Calculated properties

According to DFT-r2SCAN, CoRh (P4/mmm, no. 123) has a cell volume per atom of 13 Å3/atom.